First-principles data

r2SCAN+rVV10 run on Ca3Cu4Ge4 (Immm) finished: net moment = 0.00 μB per atom